Calculated properties

Task: estimate the r²SCAN result for an O atom (bonded to 1 In, 1 Ga and 2 Zn; 3.68 Å from the defect) at interstitial H (charge -1; as a hydroxyl; nearest metals Zn at 2.5 Å, Ga at 2.7 Å, In at 2.9 Å, Ga at 3.3 Å and Ga at 3.6 Å) in low-density amorphous structure of InGaZnO₄ at 5.24 grams per cubic centimetre (remark: not checked against measurements; a learned potential made the glass; metals trap two of the electrons, and in HSE06 such forms are almost never as stable as charge +1; includes a lasting rearrangement of the glass; without the cell's charged background, about 0.2 eV higher per unit of positive charge; with the core hole its sign may differ).
Answer: initial-state O 1s core-level binding energy shift relative to the O average in the defect-free film -0.06 eV and O 1s binding energy shift in the initial-state approximation, relative to the same atom without the defect -0.03 eV